Crystal, Space group, Case, Functional, Remark, Typical d_NN(F–F) [angstrom], Typical shortest F–C distance for each F atom [angstrom], Typical shortest F–Ta distance for each F atom [angstrom], Typical d_NN(C–C) [angstrom], Typical shortest C–Ta distance for each C atom [angstrom], Typical d_NN(Ta–Ta) [angstrom]
TaC, "Fm-3m, No. 225", "randomly placed F atoms on C sites, concentration 24% on the carbon sublattice, 12.0 per 100 sites overall", DFT-PBEsol, the lattice partly rebuilt itself on relaxing, 2.28, 2.68, 2.11, 3.11, 2.10, 2.93